* freestanding ZrO$_{2}$ membrane with (111) faces and 6 cation layers, derived from the polar oIII polymorph (Pca2_1), polar axis c, with 1 × (OH⁻ added on the positive face and H⁺ added on the negative face), doped with 1 Al for Zr and 1 interstitial H per 46 Å² cell, dopants in the middle layers: LDA on r2SCAN+rVV10 geometries (remark: not checked against measurements) dissolution energy of aluminium from α-alumina and H$_{2}$O, with monoclinic ZrO$_{2}$ as by-product 0.817 eV per Al
* a free-standing (101) film of 6 cation layers cut from anatase (I41/amd) TiO2, 2×1 cell, bare, doped with 2 Al for Ti and 1 O vacancy per 39 Å² cell, dopants in the outermost cation layer: PBEsol on r2SCAN+rVV10 geometries (remark: not checked against measurements) solution energy (taking up corundum and giving off rutile TiO2) 0.801 eV per Al, change in E$_{vac}$(dopant side) − E$_{vac}$(far side) due to doping -0.48 eV